Calculated properties

transition-state theory on ωB97M-V//r2SCAN+rVV10 gives the reaction O-AlMe(OiPr)* + H2O → O-Al(OH)(OiPr)* + CH4 (co-reactant's ligand exchange; following O-H* + AlMe2(OiPr) → O-AlMe(OiPr)* + CH4; the grafted Al is bonded to one O and one OH of the surface) on amorphous Ta2O5 with 4.7 OH per nm² (1.27 nm² cell) (remark: r2SCAN+rVV10 missed its lab check on barriers; one patch of a glass that a learned potential made) a log10 of the rate constant of crossing the barrier in s⁻¹ (from the adsorbed state, 300 °C) of 4.2 and a log10 of the rate constant of crossing the barrier in s⁻¹ (from the adsorbed state, 400 °C) of 5.5.
TASK predicts that Zn on Si's site near the interface of pseudomorphic Si0.75Ge0.25 on Si(001) (2.0 Å into the Si from interface 1, at a site bonded to 4 Si) (remark: one site in one model; one charge is only metastable; the same calculation in HSE06 missed its lab check) has a transition level above valence band of Si0.75Ge0.25 (0/-1) of -0.05 eV.
optB88-vdW//rev-vdW-DF2 predicts that CH₃N* → CH₂N* + H* on Al/Cu-terminated η2-CuAl(001) (axes b < c < a) (remark: not checked against measurements) has a reaction energy (each species adsorbed separately) of 0.18 eV.
PBEsol ΔSCF on r2SCAN+rVV10 geometries gives a Hf atom (in a molecule with no bond to the surface; bonded to 12 C) of intact adsorbed HfCp2Me2 on α-cristobalite SiO2(101) with 4.9 single silanols per nm² (coverage 0.61 per nm²) (remark: not checked against measurements; less sure for a transition metal in a compound) a core-level Hf 4f7/2 binding-energy shift (relative to Hf bonded to 12 C in gaseous HfCp2Me2) of -0.25 eV.
optB88-vdW//rev-vdW-DF2 gives the elementary step CH₃CH(C)NCHCNC(CH)CH₂* + * → CH₃CH(C)NCHCNCCH₂* + CH* on Ni(111) (remark: not checked against measurements) a reaction energy (each species adsorbed separately) of 0.14 eV.
DFT (r2SCAN) gives interstitial H in amorphous In-Sn-Zn oxide (In:Sn:Zn = 1:1:1) (charge -1, as a hydroxyl whose O is bonded to In at 2.05 Å, In at 2.09 Å, with the next O 1.6 Å from H) (remark: a learned potential made the glass; this method's wavenumbers just missed their lab check) a harmonic O-H stretch wavenumber of 2910 cm-1, a O-H bond length of 1.003 Å and a Bader charge of H of 0.63 e.
PBEsol on r2SCAN geometries gives Mn migration by the vacancy mechanism in TaN [P-62m] (on Ta's site, paired with a vacancy of Ta) (remark: the same calculation in r2SCAN missed its lab check; may not be converged with the cell's size) an activation energy of diffusion at a fixed vacancy concentration of 4.67 eV.
CCSD(T)//ωB97X-D3(BJ) predicts that the gas-phase dissociation BMe3(PMe3) → BMe3 + PMe3 (remark: not checked against measurements) has a bond dissociation energy at 0 K of 0.74 eV.